Calculated properties

Task: estimate the PBEsol+D3 result for Sr2SbAsO6 (space group C2/m, monoclinic) (remark: doubtful: it includes the strain energy of another functional's geometry).
Answer: energy of mixing from SrSbO3 and SrAsO3 in the C2/m structure -6.491 meV/atom

Task: estimate the DFT-PBEsol result for the Y4CuIn(010) surface (space group P2_1/m, monoclinic) (d_slab = 10.4 Å).
Answer: calculated band gap 0.00 eV

Q: What does r²SCAN+D3(BJ) give for Ca2HFCl2 (space group P-4m2, tetragonal)?
A: The volume is 16.6 Å³/atom.

Task: estimate the rMS-RPBEl result for Rb2MgMnF6 (space group P4/mmm) (remark: not the ground state).
Answer: largest spin moment on one atom 4.624 μB

Q: What does HSE03 give for UWB4 (space group Cmmm, orthorhombic) (remark: doubtful)?
A: The net magnetic moment is 0.28 μB/atom.

Q: What does PET-OMat-S (machine-learned potential) give for NbCoC2 (space group P4/mmm)?
A: The volume is 10.1 Å³/atom.

Q: What does DFT (r2SCAN) give for V4CrMn3 (space group P4/mmm, tetragonal)?
A: The density of states within about 0.2 eV of the Fermi level is 0.583 states/eV per atom.

Task: estimate the DFT (r2SCAN) result for Eu2BiSb2 (space group Immm, orthorhombic).
Answer: density of states within about 0.4 eV of the Fermi level 2.373 states/eV per atom, spin polarisation near the Fermi level 86.32 % and largest spin moment on one atom 6.471 μB

Q: What does DFT (r2SCAN) give for a neutral Sr vacancy in Sr2OsH6 (space group Fm-3m) (72-atom cell, from the pure elements)?
A: The formation energy is 6.07 eV.

Task: estimate the hybrid DFT (HSE06) result for the LaTiGe(100) surface (space group P4/nmm, tetragonal) (d_slab = 4.1 Å).
Answer: net magnetic moment 0.42 μB/atom

Q: What does DFT (r2SCAN) give for AgZnPSO3 (space group P1)?
A: The mean electron effective mass is 0.36 m_e.

Q: What does DFT (r2SCAN) give for a Ta-on-Sb substitution (Ta_Sb) in Cu3SbS4 (space group Pmn2_1, orthorhombic) (1 out of 4)?
A: The substitution energy is -2.81 eV.

Task: estimate the DFT (r2SCAN) result for Au2CuSn (space group R3m, rhombohedral).
Answer: lattice constant a 4.311 Å and lattice constant c 14.11 Å

Q: What does DFT (LDA) give for the (101) surface of Zr2Co2Au (space group P4/mbm) (10.3 Å film) (remark: doubtful: it includes the strain energy of another functional's geometry)?
A: The surface energy is 2.15 J/m2.

Q: What does hybrid DFT (HSE06) give for a Sb-on-Te substitution (Sb_Te) (site 5 of 6) in Cd5ZnTe6 (space group Pm, monoclinic) (1 out of 12)?
A: The calculated widest gap near the Fermi level is 1.284 eV and the calculated gap between filled and empty levels is 0.000 eV.

Task: estimate the hybrid DFT (HSE06) result for tungsten digermanide (WGe2) (space group I4/mmm, tetragonal) (remark: doubtful: it includes the strain energy of another functional's geometry).
Answer: formation energy 0.06 eV/atom

Task: estimate the PET-OMat-S (machine-learned potential) result for Mn4ZrTiSe8 (space group P-1, triclinic).
Answer: volume 21.1 Å³/atom

Q: What does rigid-ion Morse (force field) give for SrCaZn2O4 (space group Pmn2_1, orthorhombic)?
A: The bulk modulus is 90 GPa.

Q: What does LDA (VWN) give for a Si-on-Pt substitution (Si_Pt) in L12 MnPt3 (space group Pm-3m, cubic) (1 out of 24) (remark: doubtful)?
A: The density of states within about 0.4 eV of the Fermi level is 0.703 states/eV per atom.

Task: estimate the HISS result for S substituting for Se (next to 3 Na, 2 Sc and 1 Y) in Na2YScSe4 (space group P2/m) (6.25% S).
Answer: calculated widest gap near the Fermi level 2.858 eV and calculated gap between filled and empty levels 2.858 eV

Q: What does hybrid DFT (HSE06) give for Pd2Au16In9 (space group Cm, monoclinic) (mid pair) (remark: doubtful: it includes the strain energy of another functional's geometry)?
A: The interaction energy of the pair (negative for attraction) is -0.071 eV.

Task: estimate the DFT-PBEsol result for the (001) surface of AlVO4 (space group C2/m) (12.1 Å film).
Answer: ionization energy 7.08 eV

Task: estimate the DFT-PBEsol result for a neutral Au monovacancy (V_Au) (site 2 of 4) in Au7Ag3 (space group P-1, triclinic) (simulation box of 30 atoms) (remark: doubtful).
Answer: density of states within about 0.4 eV of the Fermi level 0.264 states/eV per atom

Q: What does DFT (LDA) give for the (001) surface of InGaAl2O6 (space group C2/c) (10.4 Å film)?
A: The electron affinity is 5.66 eV.